Calculated properties

diffusion of the pair of substitutional Mo and a vacancy on Ti sites along the (131) twin boundary in C54 TiSi2, with a the shortest axis and c the longest / RPBE (remark: not checked against measurements) / defect segregation energy with respect to bulk TiSi2 (negative = bound): -1.02 eV